Crystal, Symmetry, Theory, K0 [GPa]
monoclinic Ti₂NiPdSn₂, No. 6, DFT-r2SCAN, 134
cubic ZnMnFe₄O₈, No. 216, r²SCAN+U, 178
MgAg4In2, P63/mmc, DFT-r2SCAN, 74
tetragonal MgAg₂Al, No. 123, DFT-r2SCAN, 88
TlSbP2Se6, P21, r²SCAN+rVV10, 21
apatite-type barium vanadate chloride, -, DFT-r2SCAN, 61
hexagonal SrAg₄Zn, No. 187, DFT-r2SCAN, 69
hexagonal Mo₄ZnAlC₂, No. 187, DFT-r2SCAN, 201